| formula | space group | case | functional | remark | result |
|---|---|---|---|---|---|
| α-Al2O3(1-102) (hydroxylated, terminal OH: 4.1 nm⁻², bridging OH: 4.1 nm⁻²) | - | band of the O-H stretch of OH bonded to Al (5 modes per cell), 1.2 nm² surface cell | rev-vdW-DF2 | such values missed their lab check in r2SCAN+rVV10 | mean harmonic wavenumber weighted by IR intensity 3730 1/cm |
| diamond cubic elemental silicon | #227 | B–Se defect pair (BSi–SeSi), charge +1, C3v symmetry, local vibrational mode: the only one, 2-fold degenerate | DFT (r2SCAN) | - | harmonic frequency ω 663 1/cm; harmonic wavenumber for a supercell of 64 lattice sites 672 1/cm; ω_harm (defect B: ¹¹B → ¹⁰B) 689 1/cm |
| amorphous SiO2 with 4.1 OH per nm² | - | band of the Si-O stretch of OH bonded to Si (mixed with the motion of the slab's own bonds; bend of OH bonded to Si; the higher in wavenumber of 2 such; one mode per cell) at the reacting site after the step O-H* + O-SiH3* → (O)2SiH2* + H2 (earlier: SiH3(NiPr2) binds at O-H and loses NiPr2 as HNiPr2), 1.5 nm² cell | DFT-PBEsol | such values missed their lab check in r2SCAN+rVV10; one small patch, and a learned potential made the glass; the product may have lower forms | harmonic frequency ω 1009 1/cm |
| β-trisilicon tetranitride | - | B–O defect pair (BSi–ON), charge 0, Cs symmetry, local vibrational mode: the only one, mainly a stretch of N-B | DFT (r2SCAN) | may lie within the host's longitudinal optical band | harmonic frequency ω 1162 1/cm; ω_harm (defect B: ¹¹B → ¹⁰B) 1190 1/cm; harmonic LVM frequency for ¹⁵N instead of ¹⁴N at one nitrogen located 1.47 Å from the defect boron 1153 1/cm |
| monoclinic hafnium dioxide | - | Nb–N defect pair (Nb_Hf–N_i), charge +2, C1 symmetry, local vibrational mode: the only one | PBEsol at r2SCAN's lattice | its lab check passed, but had no case like this | harmonic frequency ω 898 1/cm |
| 4H-carborundum | - | Si antisite on the C site neighboring a substitutional vanadium impurity at the Si site, 4H polytype, charge +2, Cs symmetry, local vibrational mode: the 2nd highest of 5, mostly of atoms other than the defect's Si, in a phonon gap | DFT (r2SCAN) | its lab check passed, but had no case like this | harmonic frequency ω 705 1/cm; harmonic wavenumber for ²⁸Si → ³⁰Si isotopic substitution at the Si atom of the defect 704 1/cm |